{"formula": "Ti2NbO5 (titanium niobium oxide)", "sg": "Pca21, no. 29", "xc": "r2SCAN+U", "formation energy [eV/atom]": -3.06}
{"formula": "WOI2", "sg": "C2/m, no. 12", "xc": "r2SCAN+rVV10", "density [g/cm³]": 6.60, "energy above competing phases [meV/atom]": 62, "cohesive energy [eV/atom]": 4.41}
{"formula": "CoPd5Pb3BiSe4", "sg": "P1", "xc": "DFT-r2SCAN", "density [g/cm³]": 9.35, "cohesive energy [eV/atom]": 3.67, "states at Fermi level [per eV per atom]": 0.254}
{"formula": "intermetallic TcAg2Zn", "sg": "P-3m1, no. 164", "xc": "DFT-r2SCAN", "volume [Å³/atom]": 15.6}
{"formula": "InGa3S6", "sg": "Cm", "xc": "r2SCAN+rVV10", "formation energy [eV/atom]": -0.77}
{"formula": "Cs8MoAs14S4", "sg": "C2, no. 5", "case": "(11-2) facet", "xc": "r2SCAN+rVV10", "surface energy [J/m2]": 0.23}
{"formula": "ScGa4N5 (scandium gallium nitride)", "sg": "Pmn21, no. 31", "case": "no spin", "xc": "DFT-r2SCAN", "volume [Å³/atom]": 11.5}
{"formula": "Ba-122", "sg": "I4/mmm, no. 139", "xc": "DFT-r2SCAN", "formation energy [eV/atom]": -0.68}